* a-SiO2 (4.1 OH/nm²), reaction O-H* + CoCp2 → O-Co(C5H5)* + CpH (CoCp2 = bis(cyclopentadienyl)cobalt) at a full inhibitor layer of bis(dimethylamino)dimethylsilane (bound by SiMe2(NMe2)2 + H* → SiC4H12N* + C2H7N; 2.1 per nm²), less one molecule per cell,, 1.45 nm² supercell: r2SCAN+rVV10 (remark: not checked against measurements; from a constrained structure, not a true saddle; one patch of a glass that a learned potential made; the reference layer relaxed to a lower form; the slab has a lower form) transition-state energy (relative to the separated reactants) 0.78 eV, activation barrier (from the adsorbed state) 1.44 eV, shift of the transition-state energy by the inhibitor (inhibited less uninhibited surface, each at its best site) 0.76 eV
* bare (0001) face of ruthenium, reaction Hf(NEtMe)4 → C12H31HfN4* + H* (by C-H scission; Hf(NEtMe)4 = tetrakis(ethylmethylamido)hafnium) at a full inhibitor layer of pyridine (bound by pyridine → pyridine*; 2.5 per nm²), less one molecule per cell,, 1.57 nm² supercell: rev-vdW-DF2//r2SCAN+rVV10 (remark: not checked against measurements) transition-state energy (relative to the separated reactants) -0.33 eV, activation barrier (from the adsorbed state) 0.77 eV, shift of the transition-state energy by the inhibitor (inhibited less uninhibited surface, each at its best site) 2.38 eV, reaction energy (from the separated reactants to the adsorbed products) -0.79 eV